First-principles data

When LaCoPoO₆ [#149] is calculated with HISS, the theoretical E_gap is 3.18 eV. We ran HSE12 on a (100) slab of Ta₄Nb₄Mo [#139] (9.8 Å thick film) and found that its theoretical E_gap is 0.00 eV. When PtPd3Ag2 [P21/m] is calculated with hybrid DFT (HSE06), the theoretical E_gap is 0.00 eV. We ran DFT (r2SCAN) on Ti₂TaW₂Mo₄ [#12] and found that its theoretical E_gap is 0.00 eV. We ran GFN1-xTB (tight binding) on BeCuAgCl₄ [#82] and found that its theoretical E_gap is 2.76 eV. We ran DFT (r2SCAN) on a (112̄0) slab of TiNb₃C₂P₂ [#156] (6.5 Å thick film) and found that its theoretical E_gap is 0.00 eV. We ran DFT (PBEsol) on a (110) slab of Heusler ZrNi₂Ga (10.7 Å thick film) and found that its theoretical E_gap is 0.00 eV. In experiments on bulk ZrNi2Ga (L2_1 Heusler, Fm-3m), the band gap is 0 eV (a metal, no gap). We ran hybrid DFT (HSE06) on Si₂AsNO [#4] and found that its theoretical E_gap is 3.57 eV.